Computed values

rhombohedral Cs3Rb6Tl3Re12Te29Se [R3] / r²SCAN+rVV10 / a-axis lattice thermal conductivity at 300 K (r2SCAN, phonon BTE) 0.17 W/m·K / b-axis lattice thermal conductivity at 300 K from the Boltzmann transport equation with r2SCAN 0.17 W/m·K / cutoff MFP giving half of the total lattice thermal conductivity at 300 K by the BTE with the r2SCAN meta-GGA 26.2 nm / κ_L (avg., isotopically pure, 300 K, r2SCAN-BTE) 0.18 W/m·K / fractional four-phonon contribution to the inverse lifetime of heat-carrying phonons at 300 K from Boltzmann transport theory at the r2SCAN level 14.0 % / highest principal lattice thermal conductivity (LTC) at 300 K from an r2SCAN phonon BTE calculation 0.18 W/m·K
rhombohedral SrPt2Al [R-3m] / anisotropic Eliashberg theory in r²SCAN / Tc within anisotropic Migdal-Eliashberg theory at the r2SCAN level 0.0 K